{"formula": "tetragonal HfSb₂ (hafnium diantimonide)", "sg": "#129", "xc": "HISS", "electronic density of states near the Fermi level (within about 0.2 eV) [states/eV per atom]": 0.286}
{"formula": "NiAs-type SnIr", "sg": "#194", "case": "biaxial ε∥ = +0.5%, (112̄0) plane", "xc": "SOGGA", "electronic density of states near the Fermi level (within about 0.2 eV) [states/eV per atom]": 0.386, "avg. Fermi velocity vF [10⁵ m/s]": 7.907, "strain-induced change in total energy [meV/atom]": 0.621, "average in-plane normal stress (+ tensile, − compressive) [GPa]": 0.968}
{"formula": "orthorhombic Mo₃Nb₂Ta", "sg": "#38", "xc": "WC", "electronic density of states near the Fermi level (within about 0.2 eV) [states/eV per atom]": 0.651}
{"formula": "GeSi6C", "sg": "R3m", "case": "at 10 GPa", "xc": "hybrid DFT (HSE06)", "electronic density of states near the Fermi level (within about 0.2 eV) [states/eV per atom]": 0.017}
{"formula": "rhombohedral In₂SnSe₂Te₂", "sg": "#160", "xc": "rVV10", "electronic density of states near the Fermi level (within about 0.2 eV) [states/eV per atom]": 0.259}
{"formula": "tetragonal In₂ScLa₅N₂", "sg": "#139", "xc": "HISS", "electronic density of states near the Fermi level (within about 0.2 eV) [states/eV per atom]": 0.400}
{"formula": "YVCu2Te4", "sg": "P2/m", "xc": "PBEsol+SOC", "electronic density of states near the Fermi level (within about 0.2 eV) [states/eV per atom]": 0.552, "largest local spin magnetic moment μ_spin [μB]": 2.204, "highest atom-resolved orbital moment mL in absolute value [μB]": 0.044}
{"formula": "hexagonal LaAlGe (lanthanum aluminum germanide)", "sg": "#191", "xc": "BLYP", "electronic density of states near the Fermi level (within about 0.2 eV) [states/eV per atom]": 0.350}
{"formula": "TaSi2CGe2", "sg": "Imm2", "xc": "r²SCAN+rVV10", "electronic density of states near the Fermi level (within about 0.2 eV) [states/eV per atom]": 0.314}
{"formula": "orthorhombic GeHf₃C₃Sn", "sg": "#38", "xc": "DFT (LDA)", "electronic density of states near the Fermi level (within about 0.2 eV) [states/eV per atom]": 0.357}
{"formula": "YRh2NiB", "sg": "P4/mmm", "xc": "BLYP", "electronic density of states near the Fermi level (within about 0.2 eV) [states/eV per atom]": 0.092}
{"formula": "tetragonal La₂AsO₂", "sg": "#139", "case": "same cell size and shape as Y₂AsO₂", "xc": "hybrid DFT (HSE06)", "electronic density of states near the Fermi level (within about 0.2 eV) [states/eV per atom]": 0.186}
{"formula": "hexagonal AlGaTi₄N₂", "sg": "#187", "xc": "DFT (r2SCAN)", "electronic density of states near the Fermi level (within about 0.2 eV) [states/eV per atom]": 0.424}
{"formula": "SbAuNiSn", "sg": "P3m1", "xc": "DFT (r2SCAN)", "electronic density of states near the Fermi level (within about 0.2 eV) [states/eV per atom]": 0.412, "avg. Fermi velocity vF [10⁵ m/s]": 7.348, "ħω_p (directional average) [eV]": 5.915, "bare in-plane plasma frequency ωp,ab [eV]": 6.439, "intraband plasma frequency ωp (E ∥ c) [eV]": 4.693, "directionally averaged resistivity–mean free path product [10⁻¹⁶ Ω m²]": 11.89}
{"formula": "AgAuIn2Bi2", "sg": "F222", "xc": "MS0", "electronic density of states near the Fermi level (within about 0.2 eV) [states/eV per atom]": 0.356}
{"formula": "tetragonal AlNi₂Pd", "sg": "#123", "xc": "DFT (r2SCAN)", "electronic density of states near the Fermi level (within about 0.2 eV) [states/eV per atom]": 0.607, "avg. Fermi velocity vF [10⁵ m/s]": 3.235, "spin polarization around the Fermi energy [%]": -65.17, "largest local spin magnetic moment μ_spin [μB]": 0.448}